First-principles data

Calculations on the (010) surface of Y2O3 (Pccn) (12.1 Å film) with DFT-PBEsol yield a conduction band minimum below the vacuum level of 1.89 eV. In the lab, Y2O3 (Ia-3) shows an electron affinity of 1.84 eV.
With DFT-PBE, we obtain for neutral Li on the Ti site (LiTi) in lithium titanium tungsten oxide Li2TiWO6 (R3) (40 atoms per supercell, pure elements as reference) an E_form of 9.66 eV.
With DFT-PBE, we obtain for the (100) surface of AgCu2Sn (Ama2) (6.7 Å film) an average nearest-neighbor distance ⟨d_NN⟩ of 2.685 angstrom, an extent of the slab's atomic coordinates along the surface normal of 4.818 angstrom and a closest atom–atom distance of 2.589 angstrom.
With DFT (r2SCAN), we obtain for the cadmium manganese selenide CdMnSe2 (Cm) a maximum site-projected spin moment of 4.306 μB.
Calculations on a (110)-oriented surface of titanium tin sulfide TiSnS4 (Imma) (5.1 Å thick film) with DFT-PBE yield a conduction band minimum below the vacuum level of 5.17 eV.
With LAK, we obtain for GeSiO4 (Pmn21) (remark: doubtful: it includes the strain energy of another functional's geometry) a formation enthalpy of -2.32 eV/atom.
Calculations on a neutral interstitial H atom (H_i) in Zr2AlN MAX phase (32 atoms per supercell) with revPBE yield a near-Fermi-level density of states (DOS, window half-width ≈ 0.4 eV) of 0.365 states/eV per atom.
With PET-OMat-S (machine-learned potential), we obtain for the (11-20) surface of InAlS3 (R3c) (6.4 Å film) a γ_surf of 0.36 J m-2.
Calculations on a sheet of BiScSe2Te (R3m) (3 layers) with MACE-MPA-0+D3(BJ) (machine-learned potential) yield a cleavage energy E_cl of 0.50 J m-2.
Calculations on the titanium tantalum silicide TiTa2Si6 (C222) with PET-OMAD-S (machine-learned potential) yield a V/N of 14.2 A^3/atom.
Calculations on B2AsN (Cm) with DFT-PBEsol yield a mass density of 4.935 g/cm3, an average nearest-neighbor distance ⟨d_NN⟩ of 1.713 angstrom, a lattice parameter along the a axis of 5.151 angstrom, a b of 8.856 angstrom, a c-axis length of 4.893 angstrom and a β angle of the conventional unit cell of 90.19 deg.
With DFT (r2SCAN), we obtain for TiSi2C3 (P6_3mc) a formation enthalpy of -0.27 eV/atom.
Calculations on a (11-20)-oriented surface of YLuAsBi (R3m) (8.4 Å thick film) with DFT-PBEsol (remark: doubtful) yield a near-Fermi-level density of states (DOS, window half-width ≈ 0.2 eV) of 0.238 states/eV per atom.
With PBEsol+U, we obtain for a (11-20)-oriented surface of copper indium aluminum oxide Cu2InAlO4 (P-3m1) (6.1 Å thick film) (remark: doubtful: it includes the strain energy of another functional's geometry) a γ_surf of 1.02 J m-2.
Calculations on ordered In0.5Al0.5Sb (C2) with DFT-PBEsol yield a computed bandgap of 0.47 eV.
With PBE0@PBE, we obtain for ordered MoTe0.5S1.5 (Cm) a computed smallest direct gap of 2.349 eV.
Calculations on Mg2SnZnO4 (P4/mmm) with RPBE (remark: doubtful: the cell and its end members may not have kept one structure) yield an enthalpy of mixing ΔH_mix from the Pm-3m end members Mg3ZnO4 and Sn3ZnO4 of 180.9 meV atom⁻¹.
With DFT-PBE, we obtain for the neutral As vacancy (VAs) in WMoP3As (Cm) (36 atoms per supercell) a near-Fermi-level density of states (DOS, window half-width ≈ 0.4 eV) of 0.446 states/eV per atom.
Calculations on a (100)-oriented surface of intermetallic Ta2W (Fmmm) (4.8 Å thick film) with DFT-PBE yield a near-Fermi-level density of states (DOS, window half-width ≈ 0.2 eV) of 0.840 states/eV per atom.
With DFT-PBE, we obtain for ordered Al0.125Ga0.875N (P3m1) a V/N of 11.6 A^3/atom.
Calculations on intermetallic Au2CuSn3 (P-3m1) with DFT-PBEsol yield a near-Fermi-level density of states (DOS, window half-width ≈ 0.4 eV) of 0.327 states/eV per atom.
With DFT (r2SCAN), we obtain for a P substitutional on Ge (PGe) (site 8 of 9) in ordered Sn0.1Ge0.9 (Cm) (site fraction 1/27) a near-Fermi-level density of states (DOS, window half-width ≈ 0.4 eV) of 0.133 states/eV per atom.
With DFT-PBEsol, we obtain for Mg substituting for Na in NaBiTe2 (R3m) (12.5% Mg) a lattice parameter along the a axis of 5.232 angstrom, a c-axis length of 19.58 angstrom, a mean dopant-site bond length (CN = 4) of 2.809 angstrom and a per-atom volume change ΔV/V_0 of -3.002 %.
Calculations on a (110)-oriented surface of CuAu-type NaBi (19.2 Å thick film) with DFT (r2SCAN) (remark: doubtful) yield a γ_surf of 0.29 J m-2.